Simulation summary

We ran DFT-PBEsol on the (100) 180° domain wall in orthorhombic Pca21 ZrO2 (with the tetragonal pattern kept and the polar layers in register, strained across the polar axis by -1.5% along a and 0% along b) (remark: not checked against measurements) and found that its domain wall energy density is 180.8 mJ/m², its areal energy barrier for the whole domain wall to move by one step, oxygen not leaving its cation tetrahedron is 62.8 mJ/m² and its ΔP across the domain wall with O confined to its cation tetrahedron is 113.1 μC/cm².
We ran HSE06 on r2SCAN+rVV10 geometries on the 180° domain wall on (010) in polar orthorhombic (Pca21) HfO2 (with the tetragonal pattern kept and the polar layers shifted by half a cell, at -3% biaxial strain across the polar axis) (remark: not checked against measurements) and found that its domain wall energy density is 418.9 mJ/m² and its areal energy barrier for the whole domain wall to move by one step, oxygen not leaving its cation tetrahedron is 102.4 mJ/m².